monoclinic In2Ga2Se3Te in Cm, #8, neutral Te antisite on the Se site (site 2 of 3), 48-site supercell, all Δμ = 0 relative to the elemental phases | MACE-MPA-0+D3(BJ) (machine-learned potential) | defect formation energy: 0.64 eV
monoclinic Na2GeS3 in P21/c, #14 | r2SCAN+D3(BJ) | calculated widest gap near the Fermi level: 3.096 eV | calculated gap between filled and empty levels: 3.096 eV
cubic TaTcIrAl in F-43m, #216 | PET-OMat-S (machine-learned potential) | shear modulus (Hill average): 124.2 GPa | Young's modulus (Hill average): 318.3 GPa | elastic constant C11: 407.3 GPa | elastic constant C12: 160.3 GPa | elastic constant C44: 124.7 GPa | Poisson's ratio (Hill average): 0.281
triclinic Y6As2SbBi3 in P-1, #2, neutral Sb antisite on the As site, supercell of 36 atoms | HSE06 hybrid DFT | density of states within about 0.4 eV of the Fermi level: 0.110 states/eV per atom
rhombohedral AuAg3In (11-20) in R3m, #160, 8.9 Å thin film | HSE06 hybrid DFT | calculated band gap: 0.00 eV
PbSn2Se2Te in P3m1, (11-20) surface, 6.5 Å film | rev-vdW-DF2 | ionization potential: 4.73 eV
cubic Rb2MgCdF6 in Fm-3m, #225, neutral F self-interstitial, supercell of 30 atoms | r2SCAN meta-GGA | largest shift of a host atom: 0.807 Å
monoclinic AgIn (100) in P21/m, #11, 9.7 Å thin film | r2SCAN meta-GGA (remark: doubtful) | density of states within about 0.2 eV of the Fermi level: 0.315 states/eV per atom
hexagonal W2TiMoTe8 in P-6m2, #187, neutral W vacancy, supercell of 36 atoms | HSE06 hybrid DFT | density of states within about 0.4 eV of the Fermi level: 0.334 states/eV per atom
rhombohedral Hg2Zn2SeTe3 in R3m, #160, Se-site As, 1 out of 4 | MACE-MPA-0 (machine-learned potential) | substitution energy: 0.94 eV
Hf2Ir in Fd-3m | DFT (PBEsol) | bulk modulus: 167 GPa
trirutile-type nickel tantalate (001), 13.5 Å thin film | DFT (PBEsol) | electron affinity: 5.93 eV
trigonal NbMoCo4 (10-10) in P-3m1, #164, 4.0 Å thin film | DFT (PBEsol) (remark: doubtful) | largest spin moment on one atom: 1.061 μB
tetragonal CoPt5Ni4 in P4/mmm, #123 | DFT (PBEsol) | density of states within about 0.2 eV of the Fermi level: 1.382 states/eV per atom | spin polarisation near the Fermi level: -47.07 % | largest spin moment on one atom: 1.929 μB
Fe2NiPt in P4/mmm | PBEsol+DMFT | largest lasting moment of a d shell in the paramagnet: 2.317 μB | largest instantaneous moment of a d shell: 2.642 μB
PdIn2 in Fddd, (100) surface, 8.2 Å film | vdW-DF3-opt2 | density of states within about 0.2 eV of the Fermi level: 0.416 states/eV per atom
tetragonal Sc5RhAg4 (101) in P4/mmm, #123, 9.7 Å thin film | r2SCAN meta-GGA | mean distance to the nearest neighbour: 2.802 Å | distance between the film's outermost nuclei: 9.412 Å | shortest distance between two atoms: 2.525 Å
cubic AuCu4Sn in F-43m, #216, neutral Au antisite on the Sn site, supercell of 24 atoms | r2SCAN meta-GGA | mean outward shift of the defect site's first shell of neighbours: -0.026 Å | largest shift of a host atom: 0.050 Å
monoclinic Ta2Nb4As3P3 in Cm, #8, neutral Ta vacancy (next to 2 As and 4 P), supercell of 36 atoms | MS-PBEl | density of states within about 0.4 eV of the Fermi level: 0.388 states/eV per atom
Y6As5S in C2/m, neutral S interstitial, 36-atom cell | r2SCAN meta-GGA | density of states within about 0.4 eV of the Fermi level: 0.127 states/eV per atom
A15 Nb3Au, Nb-site Ir, 1 out of 24 | HSE06 hybrid DFT | density of states within about 0.4 eV of the Fermi level: 0.901 states/eV per atom
cubic Ta3Ru in Fm-3m, #225 | HSE12s | density of states within about 0.4 eV of the Fermi level: 0.617 states/eV per atom
orthorhombic NbWSe4 in Pmma, #51 | GFN1-xTB (tight binding) | density of states within about 0.4 eV of the Fermi level: 0.582 states/eV per atom | highest zone-centre vibration of the computed cell: 282.3 cm⁻¹
B2 rhodium aluminide in Pm-3m, #221 | optB88-vdW | density of states within about 0.4 eV of the Fermi level: 0.344 states/eV per atom